crystal & space group & theory & result \\
\hline
CaIn₂Se₄ & #227 & GGA-PBEsol & m_e* 0.14 mₑ \\
YAsV₂O₈ & #119 & r²SCAN+D3(BJ)-ATM & volume per atom 12.6 Å³ per atom \\